Simulation summary

Q: What does r2SCAN+rVV10 give for monoclinic GaHf2Te4 in C2/m?
A: The elastic constant (C46) is -4.7 GPa.

Task: estimate the r2SCAN+U+rVV10 result for C6H20CoN2O12 in P-1.
Answer: elastic constant (C45) -1.5 GPa, elastic constant (C46) -5.9 GPa and elastic constant (C56) 2.3 GPa